When an F atom (in C2F3O2; bonded to C; one of 3 alike) of the adsorbed product of the step OH* + CF3COOH → O2CCF3* + H2O on hydroxyl-covered wurtzite-type ZnO(0001) bearing 5.6 bridge-bonded OH groups per square nanometer (adsorbate coverage of 0.92 per nm²) is calculated with HSE06 ΔSCF on r²SCAN+rVV10 geometries (remark: its lab check passed, but had no case like this; the slab has an unscreened polarization field; the slab's own field lowers the top's lines by roughly 0.2 eV against the substrate's; the product may have lower forms), the core-level F 1s binding energy (from the vacuum level of the adsorbate-free surface, calibrated to one measured line) is 692.15 eV.

When the gas-phase dissociative electron attachment e⁻ + InMe2(NMe2) → InMe2⁻ + NMe2 is calculated with PBE0-D3(BJ)//ωB97X-D3(BJ) (remark: not checked against measurements), the thermochemical threshold energy at 0 K is 1.38 eV.

We ran rev-vdW-DF2 on cyclo[C(C)CCHCHCH](ads) on Ru(0001) and found that its net Bader charge on the adsorbate is -0.99 e, its work function change on adsorption (one adsorbate per 1.02 nm²) is -0.49 eV and its highest harmonic wavenumber of the adsorbate is 3107 cm-1.

When benzene adsorbed on amorphous SiO2 with 4.1 OH per nm² (0.69 intact molecules per nm²) is calculated with r²SCAN+rVV10 (remark: one small patch, and a learned potential made the glass; the surface is metastable, as it has a lower form), the shortest nonbonded distance from adsorbate C to surface H is 2.35 Å.

We ran r²SCAN+rVV10 on F₂ adsorbed on the bare (0001) facet of Co (coverage 1.19 per nm², reacted: split into 2 × F (on Co), 1 F-F bond opened) (remark: this method missed its lab check) and found that its reactive adsorption energy from the gas (negative if exothermic) is -7.40 eV.

We ran LAK on r²SCAN geometries on an O atom (bonded to 2 Ga and 1 Zn; 2.58 Å from the defect) at an O vacancy (charge +2; the missing O was bonded to 2 In and 1 Ga; nearest metals Ga at 1.9 Å, In at 2.4 Å, In at 2.6 Å, Ga at 3.5 Å and Ga at 3.5 Å) in melt-quenched amorphous InGaZnO₄ (quench rate 270 K/ps) (remark: such values missed their lab check; a learned potential made the glass; the sign means little, as η is near 1) and found that its quadrupole coupling C_Q of ¹⁷O is 4.89 MHz.

When a surface O atom (bonded to H and 2 Al, and to Ti of the adsorbate; donating 2 H bonds to O; level with the adsorbate-free surface's top heavy atom; one of 3 alike) beside intact adsorbed TiI4 on hydroxylated α-Al₂O₃(0001) surface with 15.3 bridging OH groups per nm² (adsorbate coverage of 0.73 per nm²) is calculated with PBEsol ΔSCF on r²SCAN+rVV10 geometries (remark: its lab check passed, but had no case like this), the core-level O 1s binding energy (from the vacuum level of the adsorbate-free surface, calibrated to one measured line) is 535.93 eV and the core-level O 1s binding-energy shift (relative to the substrate's own line) is 1.59 eV.

When the gas-phase ion-pair formation e⁻ + Sn(OH)(acac) → Sn(OH)⁺ + acac⁻ + e⁻ (acac: acetylacetonato) is calculated with r²SCAN-D4//ωB97X-D3(BJ) (remark: not checked against measurements), the thermochemical threshold energy at 0 K is 7.98 eV.

We ran DD-r²SCAN on W on the Hf site in monoclinic HfO₂ (total magnetic moment 2 μB for q = -2 and 1 μB for q = -3, metastable configuration at q = -3) (remark: one charge is never the lowest (negative U); the same atoms are lower as another defect; such values missed their lab check) and found that its vertical photoionization energy (electron release from charge -3) is 1.39 eV.

When gaseous ScH2(OH) (name: dihydrido(hydroxo)scandium) is calculated with binary-encounter-Bethe (BEB) theory on Hartree-Fock orbitals with an ωB97M-V threshold (remark: not checked against measurements; Hartree-Fock's electronic state may differ from DFT's), the total electron-impact ionization cross section at 70 eV is 6.54 Å², the total electron-impact ionization cross section at 100 eV is 6.32 Å², the total electron-impact ionization cross section at 200 eV is 5.04 Å², the total electron-impact ionization cross section at 500 eV is 3.00 Å² and the total electron-impact ionization cross section at 1000 eV is 1.83 Å².

We ran DFT-r2SCAN on substitutional As neighboring substitutional Zn in c-Si (lowest-energy configuration for each charge state) and found that its transition level above valence band (0/-1) is 0.17 eV, its pressure coefficient of the transition level's height above the valence band (0/-1) is -3 meV/GPa and its pressure coefficient of the transition level's depth below the conduction band (0/-1) is -14 meV/GPa.

We ran ωB97X-D3(BJ) on gaseous AlMe(OH)2⁺ (doublet, cation of: dihydroxo(methyl)aluminium) and found that its Al-C distance is 2.247 Å, its Al-O distance (center to ligand) is 1.635 Å, its C-Al-O angle is 102 degrees and its O-Al-O angle is 157 degrees.